First-principles data

trigonal ordered Ge₀.₂₅Si₀.₇₅O₂ (space group P312) (P312-type order, 38% pairs of dissimilar atoms) was studied in LDA (remark: doubtful: it includes the strain energy of another functional's geometry), where its energy relative to the P3 order equals -0.496 meV/atom.